N dangling bond (backed by two Si) with O in place of the N near the interface of nitrided SiO2 on Si(001), d_int = 2.0 Å (in a-SiO2, from interface #2); HISS (remark: one site in one model; shallow levels aren't counted); stable charge across the gap of Si 0.00 e